First-principles data

| crystal | case | theory | remark | bond length O-H [Å] | bond length O-Si [Å] | bond length O-Hf (to the adsorbate) [Å] | hydrogen-bond length from H to its acceptor (donated to O) [Å] |
|---|---|---|---|---|---|---|---|
| amorphous SiO₂ (OSiMe3: 2.1 nm⁻², OH: 2.1 nm⁻²) | surface O atom (bonded to H and Si, and to Hf of the adsorbate; donating an H bond to O; 2.7 Å below the adsorbate-free surface's top heavy atom; one of 2 alike) beside intact adsorbed HfBr4, adsorption density 0.69 nm⁻² | r²SCAN+rVV10 | one small patch, and a learned potential made the glass; the surface is metastable, as it has a lower form | 0.99 | 1.63 | 2.37 | 1.69 |